First-principles data

Compound; Symmetry; Case; Functional; Remark; Result
ordered NaTa0.5Nb0.5O3; P4/mmm; -2% biaxial strain parallel to (001); HSE06@PBE; -; calculated minimum direct band gap 3.922 eV
tin dioxide; C2; +1% biaxial strain parallel to (001); PET-OMAD-S (machine-learned potential); -; "ΔE vs. the undeformed cell 0.456 meV per atom; average of the two in-plane principal stresses (tension taken as positive) 0.297 GPa"
MnMoSi2; P21; -; PBE; -; "DOS within ~0.2 eV of EF 0.782 states/eV per atom; degree of spin polarisation around EF -1.01 %; largest local spin magnetic moment μ_spin 1.652 Bohr magnetons"
CuGa5Te8; P-42m; -; PBEsol; -; "mass density 5.807 g cm⁻³; mean nearest-neighbour (NN) spacing 2.603 Å; unit cell dimension a 5.881 Å; unit-cell edge length c 11.85 Å; average Te-site bond length (3 nearest neighbors) 2.632 Å"
ordered In0.5Ga0.5S; P-3m1; using the InGaSe2 cell parameters; PET-OMat-S+D3(BJ) (machine-learned potential); -; lowest zone-centre optic mode frequency (negative when imaginary) 15.03 1/cm
ordered Hf0.5Zr0.5GeO4; I-4; (001) biaxial strain, ε∥ = +1.5%, ε⊥ = 0; PBEsol; -; "ΔE vs. the undeformed cell 7.821 meV per atom; average of the two in-plane principal stresses (tension taken as positive) 8.330 GPa"
YAl2N3; P3m1; -; PBE; -; volume per atom 13 Å3/atom
WPtS2Se2; C2/m; -; rev-vdW-DF2; -; DOS within ~0.2 eV of EF 0.484 states/eV per atom
BiTeI; -; sheet, +0.75% biaxial strain in its plane; LDA; doubtful; conduction band minimum below the vacuum level 4.2 eV
magnesium germanium nitride; P3m1; -; RPBE; -; "modulus of rigidity (Hill average) 62.50 GPa; Young's modulus E in the Hill approximation 157.7 GPa; c11 200.1 GPa; c12 75.98 GPa; c13 48.87 GPa; c33 242.9 GPa"
Y2AlN3; Immm; -; PET-MAD-S 1.6 (machine-learned potential); -; compression modulus 170 GPa
Mo2Ru5Co; Amm2; -1% biaxial strain in the (010) plane; MACE-MPA-0 (machine-learned potential); -; volume per atom 14 Å3/atom
yttrium scandate; P63/mmc; -; GW (G₀W₀@PBEsol); -; calculated minimum direct band gap 5.393 eV
GeSnSbCl; Amm2; -; AM05; -; "DOS within ~0.2 eV of EF 0.456 states/eV per atom; average vF 6.306 10⁵ m/s"
Nb3HfO8; C222; -; SevenNet-0 (machine-learned potential); doubtful: it relaxed to a cell whose proportions differ from the given one's by over 8%; volume per atom 14 Å3/atom
CoCuSbP; P3m1; -; RPBE; -; volume per atom 16 Å3/atom